Computed values

* A15 SnV$_{3}$, -1% biaxial strain parallel to (111): GGA-PBEsol strain energy E$_{s}$ 0.153 meV atom⁻¹, avg. in-plane stress (+ = tension) -0.443 GPa